First-principles data

formula	space group	case	theory	average nearest-neighbor distance [angstrom]	z_max − z_min of the slab's atomic positions [angstrom]	closest atom–atom distance [angstrom]
orthorhombic cobalt monoboride(100) slab	Pnma	12.9 Å thick film	PBE	1.940	11.81	1.801